Calculated properties

Calculations on an O atom (bonded to 1 Ga and 2 Zn; 3.64 Å from the defect) at interstitial H (charge +1; as a hydroxyl; nearest metals Ga at 2.4 Å, In at 2.7 Å, Ga at 3.3 Å, Zn at 3.5 Å and Ga at 3.7 Å) in low-density amorphous InGaZnO4 (4.75 g/cm³) with r2SCAN meta-GGA (remark: not checked against measurements; a learned potential made the glass; without the cell's charged background, about 0.2 eV higher per unit of positive charge; with the core hole its sign may differ) yield an initial-state O 1s binding-energy shift (relative to its element's mean in the defect-free film) of -0.04 eV and an initial-state O 1s binding-energy shift (relative to the same atom without the defect) of 0.02 eV.